Simulation summary

Cu4 Te4 Ti1 in R3m, rhombohedral, (0001)-oriented surface by DFT (r2SCAN) -> γ_surf 0.47 J/m2
Ni1 Sr1 Y1 in Cmcm, orthorhombic, (010)-oriented surface by RPBE -> DFT-RPBE adsorption energy E_ads of H -0.58 eV, RPBE adsorption energy of CH3 0.48 eV, ΔE_H* − ΔE_CH3* from RPBE -1.06 eV
Mo1 N4 Sc3 in Pm-3m, cubic by hybrid DFT (HSE06) -> calculated electronic band gap 0.82 eV
β-NaFeO2-type zinc germanium nitride, spin-unpolarized by DFT (r2SCAN) -> formation energy per atom -0.34 eV/atom